First-principles data

| Crystal | Space group | System | Theory | Remark | Result |
|---|---|---|---|---|---|
| Ru | P63/mmc | Co on Ru's site at the coherent twin boundary on (10-12) | RPBE on r2SCAN geometries | not checked against measurements; this method finds another magnetic state | ΔE_seg (smaller-volume site in the fault plane, negative = segregation favored) -0.417 eV |
| free pair of neutral zirconium and platinum atoms | - | collision: head-on, energy: CM frame, electronic state: lowest found | scalar-relativistic MP2 | not checked against measurements | turning-point distance for a collision energy of 300 eV 0.954 Å |
| RhCl3/SiH4 thermal ALD process for Rh on Rh(111) | - | doses: 10 Pa for 2 s then 100 Pa for 10 s, with 5 s purges | a mean-field microkinetic model on optB88-vdW//rev-vdW-DF2 (worse than guessing on published processes) | this model missed its lab check; some by-products' volatility is assumed | T_min of the ALD window (scan range 50–400 °C) 275 °C; maximum deposition temperature within the ALD window, scanned from 50 to 400 °C 325 °C |
| wurtzite-type AlN with strontium substituted on 4.17% and titanium on 4.17% of the cation sites | - | stress-free, Al44Sr2Ti2N48 SQS supercell, one configuration, monodomain | PBEsol | not checked against measurements | piezoelectric coefficient e33 1.70 C/m²; piezoelectric coefficient e31 -0.56 C/m²; piezoelectric coefficient e15 -0.36 C/m²; substrate-clamped piezoelectric coefficient (e31,f) -1.18 C/m² |
| electron-attachment-induced NH3 loss from gas-phase TaF5(NH3) giving TaF5⁻ | - | - | B2GP-PLYP-D3(BJ)//ωB97X-D3(BJ) | not checked against measurements | 0 K thermochemical limit for the reaction 0.25 eV |
| atomic H on the Ru/Si-terminated CsCl-type RuSi(110) surface | - | 1.4 H atoms/nm², most stable site | rev-vdW-DF2 | this method missed its lab check on pure metals | chemisorption energy of hydrogen (reference: 0.5 H2 gas, exothermic negative) -0.24 eV |
| reaction 3 Ir(CH2CHCH2)(CO)3(g) + SiH2Cl2(g) → Ir3Si(s) + 3/2 CH3CHCH2(g) + 3/2 CH2CCH2(g) + 9 CO(g) + 2 HCl(g) | - | - | rev-vdW-DF2 | this method missed its lab check, putting depositions too far uphill | reaction energy from total electronic energies 6.91 eV; reaction free energy at 200 °C with each gas at 1 bar -0.50 eV; reaction free energy at 300 °C with each gas at 1 bar -1.90 eV; reaction free energy at 400 °C with each gas at 1 bar -3.28 eV |
| Si(111) with a monolayer of H (one on each outermost Si atom) | - | etch step (*Si)3Si• + CH3Cl(g) → (*Si)3SiCl + CH3(g) (the dangling bond taking Cl from CH3Cl), in-plane cell area of 1.15 nm² | HSE06-D3(BJ)//r2SCAN+rVV10 | its k-points omit Γ, so the gap may be too wide | calculated HOMO–LUMO gap of the thin slab before the step, including surface states 1.49 eV; E_HOMO (slab, before reaction, vs. vacuum) -5.30 eV; E_LUMO (slab, before reaction, vs. vacuum) -3.80 eV; calculated energy gap E_g of the thin slab with its surface states at the transition state 1.36 eV; calculated thin-slab band gap including surface states after the reaction step and removal of any gaseous product 1.85 eV; vacuum-aligned highest occupied level of the product slab, free of gaseous products -5.50 eV |
| Mo atom inserted into amorphous Al2O3 | - | charge state q = 0, lowest-energy site per supercell, averaged over supercells | PBEsol on r2SCAN geometries | not checked against measurements; a learned potential made the glass | E_sol (ref. bulk Mo) 5.12 eV; solution energy relative to a free Mo atom -2.00 eV |
| second transition state in the aqueous cleavage of the Si-O bond of SiF3-OAs(OH)2 (a cluster model of arsenic-doped oxide) by HF | - | 3 further explicit waters, etchant at 1 mol/L, associative path; at this point: Si-O forms | B3LYP-D4/C-PCM | - | d(Si–O) for the bond to the leaving group 1.706 Å; imaginary frequency magnitude 82 cm^-1; forming Si–O bond distance 2.789 Å; ∠(incoming group···central atom–leaving group) 75 degrees |
| single-layer SnTe with the SnS-type structure | - | uniform polarization reversal at fixed lattice | HSE06 on r2SCAN+rVV10 geometries | not checked against measurements; not at this method's own saddle | activation barrier for polarization switching 12.06 meV per 4-atom cell |
| zircon-type ZrSiO4 | - | Si vacancy (V_Si), charge -3, spin 1/2, about Cs symmetry, nucleus: O with 2 Zr at 1.91 to 1.98 Å, 2.62 Å from the atom with the most spin | HSE06 | this charge is never the stable one | PAW-sphere p spin population of the atom 0.013 electrons |
| asymmetric [110] tilt grain boundary in fcc Cu with misorientation angle 70.5° and boundary planes (0 0 1)/(-2 2 1) | - | - | r2SCAN + Landauer transport | this method missed its lab check; a lower structure may exist | Sharvin-corrected specific resistance 0.123 fΩ m²; mean electron reflectance with the (0 0 1) grain as the incident side 11.1 %; mean electron reflectance with the (-2 2 1) grain as the incident side 13.1 %; Landauer–Büttiker conductance per unit area 0.9874 ×10¹⁵ S/m² |
| clean (110)-oriented RuAl surface | - | surface Al atom (bonded to 6 Ru and 3 Al, and to C of the adsorbate; level with the adsorbate-free surface's top heavy atom) beside reacted CF (split into C (on Al and Ru) and F (on Al and Ru)), θ = 1.00 nm⁻² | r2SCAN ΔSCF on r2SCAN+rVV10 geometries | its lab check passed, but had no case like this; other products may be lower | E_B(Al 2p3/2) − E_B(substrate Al 2p3/2) 0.53 eV; Al 2p3/2 XPS shift due to initial-state effects, measured from the substrate's own peak 0.70 eV; final-state contribution to the Al 2p3/2 core-level shift relative to the substrate peak -0.17 eV |
| α-cristobalite SiO2(101) with 2.4 OSiMe3 and 2.4 OH per nm² | - | surface C atom (bonded to 3 H, and to C of the adsorbate; 1.4 Å below the adsorbate-free surface's top heavy atom) beside reacted hexafluoroacetylacetone (enol) (turned into C6H5F6O2 (with CH3 from the slab, on Si)), coverage 0.61 per nm² | r2SCAN on r2SCAN+rVV10 geometries | one of several forms of this termination; other products may be lower | ground-state partial charge on C from Bader analysis 0.00 e; q_Bader(C) with the core hole (hole charge included) -1.13 e |
| indium zinc oxide (amorphous, 1 In per 2 Zn) | - | In atom (neighbours O at 2.14, 2.17, 2.25, 2.27 and 2.64 Å; nearest metal Zn at 2.84 Å; 1.81 Å from the defect) with the most spin in its sphere at an O vacancy (charge +1; the missing O was bonded to 2 In and 1 Zn; nearest metals Zn at 1.7 Å, In at 1.8 Å, In at 2.3 Å, In at 3.3 Å and Zn at 3.6 Å) | LAK on r2SCAN geometries | not checked against measurements; a learned potential made the glass; the isotropic part lacks core polarization; this form is never the stable one in HSE06 | A_iso(¹¹⁵In) 2087 MHz; smallest-magnitude principal value of the ¹¹⁵In hyperfine tensor 2007 MHz; middle eigenvalue of the In-115 hyperfine matrix (ordered by magnitude) 2013 MHz; principal hyperfine parameter A_ii of ¹¹⁵In (largest in magnitude) 2241 MHz |